First-principles data

| formula | system | functional | remark | result |
|---|---|---|---|---|
| clean Si(001)-2×1 | band of the symmetric Si-H stretch of SiH2 bonded to C and Si (one mode per cell) at the reacting site after the step Si2H6(g) → Si2H5* + H* (at the two atoms of one dimer (bare Si and bare C)), 2.4 nm² cell | PBEsol | the product may have lower forms | mean bond length ⟨r⟩ of the stretching bonds 1.505 Å |
| α-cristobalite SiO2(101) with 4.9 single silanols per nm² | band of the O-H stretch of weakly hydrogen-bonded OH bonded to Si (the lower in wavenumber of 2 such; one mode per cell) at the reacting site after the step O-H* + HfBr4 → O-HfBr3* + HBr, 1.6 nm² cell | r2SCAN+rVV10 | the product may have lower forms | mean bond length ⟨r⟩ of the stretching bonds 0.969 Å; bond-projected interatomic force constant in Cartesian coordinates 45.1 eV/Å²; hydrogen-to-bromine distance in the hydrogen bond 2.40 Å |
| hydroxylated α-Al2O3(0001), with 15.3 bridging OH per nm² | band of the antisymmetric C-H stretch of CH3 bonded to C (4 modes per cell) at the reacting site after the step O-H* + Hf(MeCp)2Me(OMe) → O-Hf(MeCp)2(OMe)* + CH4, 1.4 nm² cell | PBEsol | the product may have lower forms | mean bond length ⟨r⟩ of the stretching bonds 1.104 Å |
| β-Si3N4(0001) covered with NH2 (6.0 nm⁻²) and NH (6.0 nm⁻²) | band of the N-H stretch of weakly hydrogen-bonded NH2 bonded to Hf and Si (the higher in wavenumber of 2 such; one mode per cell) at the reacting site after the step N-HfCl3* + NH3 → N-HfCl2(NH2)* + HCl (earlier: HfCl4 binds at N-H and loses Cl as HCl), 1.5 nm² per periodic cell | PBEsol | the product may have lower forms | mean bond length ⟨r⟩ of the stretching bonds 1.027 Å |